Calculated properties

crystal	symmetry	system	method	remark	emission width at 0 K (electron capture at charge 0) [eV]
monoclinic HfO2	P21/c	substitutional arsenic on the hafnium site, net spin 1 μB at charge 0 and 0 μB at charge -1	HSE	one charge is never the lowest (negative U); such values missed their lab check	0.60